crystal  space group  theory  energy relative to the ordered P4/nmm structure [meV atom⁻¹]
Ag2IBr  Imma  GFN1-xTB (tight binding)  -8.346